{"formula": "monoclinic Cu2O3Tl2", "sg": "C2/m", "xc": "DFT-r2SCAN", "density [g/cm³]": 7.92, "energy above competing phases [meV/atom]": 47, "cohesive energy [eV/atom]": 3.60, "states at Fermi level [per eV per atom]": 0.19}
{"formula": "hexagonal Au3LaS3", "sg": "P6_322", "case": "without spin polarization", "xc": "r2SCAN+D4", "density [g/cm³]": 8.58}